Calculated properties

Formula	Symmetry	Theory	Static k value
Y2MoO3(SeO3)3	P-1	DFT (r2SCAN)	10.8
ordered Na0.5Li0.5YbF4	No. 63	r²SCAN and HSE06	11.9